Computed values

Li2CuP (P6_3/mmc) / phonons alone in r2SCAN, at 300 K / electron MFP at room temperature from r²SCAN 17.1 nm
LaCoGe3 (I4mm) / phonons alone in r2SCAN, at 300 K / electron MFP at room temperature from r²SCAN 8.6 nm
CaIn2 (P6_3/mmc) / phonons alone in r2SCAN, at 300 K / electron MFP at room temperature from r²SCAN 29.7 nm
hafnium indium carbide MAX phase (P6_3/mmc) / phonons alone in r2SCAN, at 300 K / electron MFP at room temperature from r²SCAN 16.6 nm
MgTiRh2 (Fm-3m) / phonons alone in r2SCAN, at 300 K / electron MFP at room temperature from r²SCAN 36.7 nm
ZrTa2Tc2Ru (Cmmm) / phonons alone in r2SCAN, at 300 K / electron MFP at room temperature from r²SCAN 36.0 nm
SrCu (P63/mmc) / phonons alone in r2SCAN, at 300 K / electron MFP at room temperature from r²SCAN 18.2 nm
Ra2RhH4 (I4/mmm) / phonons alone in r2SCAN, at 300 K / electron MFP at room temperature from r²SCAN 15.8 nm
Sc2ZrN3 (P4/nmm) / phonons alone in r2SCAN, at 300 K / electron MFP at room temperature from r²SCAN 11.5 nm
MgRh4Al3 (I4/mmm) / phonons alone in r2SCAN, at 300 K / electron MFP at room temperature from r²SCAN 73.6 nm
LiZrSiAs (P4/nmm) / phonons alone in r2SCAN, at 300 K / electron MFP at room temperature from r²SCAN 16.8 nm
ScAu2 (I4/mmm) / phonons alone in r2SCAN, at 300 K / electron MFP at room temperature from r²SCAN 16.7 nm